[Ce(C₄H₄O₆)(H₂O)₆]2+ in water, square antiprismatic, singlet, ligand bound by 1 alcohol O and 1 carboxyl O, protonated at alcohol O and carboxyl O; ligand, in any protonation state: L-tartrate by B3LYP-D4/C-PCM with no outer waters -> bond length from Ce to the ligand's alcohol O 2.089 Å, Ce–O(carboxyl) distance 2.334 Å, d_min(Ce–OH2) 2.450 Å, d_max(Ce–OH2) 2.540 Å